Simulation summary

crystal & system & theory & remark & free-surface segregation energy from an interstitial site in bulk Ag (negative if bound) (solute left where the cleavage finds it) [eV] \\
\hline
H at the Σ5 (210)[001] symmetric tilt grain boundary in fcc Ag & one solute atom per 0.75 nm² & r2SCAN & not checked against measurements & -0.54 \\